Task: estimate the r2SCAN result for LiIrGe2O6 (space group R3).
Answer: C33 274.0 GPa, C44 83.44 GPa, Poisson's ratio (Hill) 0.295, aggregate compressional wave velocity VP 6.288 km/s, transverse sound velocity vt of the polycrystalline aggregate 3.392 km/s and Debye temperature from elastic constants 530.3 K

Task: estimate the PBEsol result for TaNbInB (space group P3̄m1, trigonal) (in the unit cell of TaNbInC).
Answer: C33 327.7 GPa, C44 131.1 GPa, Poisson's ratio (Hill) 0.263, aggregate compressional wave velocity VP 5.678 km/s, transverse sound velocity vt of the polycrystalline aggregate 3.219 km/s and Debye temperature from elastic constants 428.5 K

Q: What does r2SCAN give for Nb₂TiGeC₄ (space group P3m1, trigonal) (in the unit cell of Nb₂TiSiC₄)?
A: The C33 is 242.3 GPa, the C44 is 56.84 GPa, the Poisson's ratio (Hill) is 0.375, the aggregate compressional wave velocity VP is 7.124 km/s, the transverse sound velocity vt of the polycrystalline aggregate is 3.188 km/s and the Debye temperature from elastic constants is 456.2 K.

Task: estimate the PBEsol result for Zr₆VSb₂ (space group P6̄2m, hexagonal).
Answer: C33 149.9 GPa, C44 75.07 GPa, Poisson's ratio (Hill) 0.307, aggregate compressional wave velocity VP 5.004 km/s, transverse sound velocity vt of the polycrystalline aggregate 2.639 km/s and Debye temperature from elastic constants 318.0 K

Task: estimate the HSEsol result for V2NbCu3 (space group P4/mmm).
Answer: C33 258.1 GPa, C44 115.0 GPa, Poisson's ratio (Hill) 0.355, aggregate compressional wave velocity VP 5.637 km/s, transverse sound velocity vt of the polycrystalline aggregate 2.673 km/s and Debye temperature from elastic constants 382.0 K

Q: What does r²SCAN+D3(BJ) give for ScInSe3 (space group R3m)?
A: The C33 is 49.58 GPa, the C44 is 13.07 GPa and the Poisson's ratio (Hill) is 0.271.

Q: What does HSE06 give for HfW₃N₂ (space group P4mm, tetragonal)?
A: The C33 is 566.8 GPa, the C44 is 151.0 GPa, the Poisson's ratio (Hill) is 0.269, the aggregate compressional wave velocity VP is 5.805 km/s, the transverse sound velocity vt of the polycrystalline aggregate is 3.265 km/s and the Debye temperature from elastic constants is 466.4 K.

Task: estimate the PBEsol result for Y₆CuAuAl₄ (space group I4/mmm, tetragonal).
Answer: C33 85.10 GPa, C44 54.88 GPa, Poisson's ratio (Hill) 0.308, aggregate compressional wave velocity VP 4.509 km/s, transverse sound velocity vt of the polycrystalline aggregate 2.376 km/s and Debye temperature from elastic constants 280.7 K